Calculated properties

We ran DFT-r2SCAN on a F$_{O}$ center (site 2 of 4) in CuSeO$_{4}$ (cupric selenate) (No. 2) (1 of 24 replaced) (remark: doubtful: two programs disagree under PBEsol) and found that its net spin moment of the cell is 5 μB.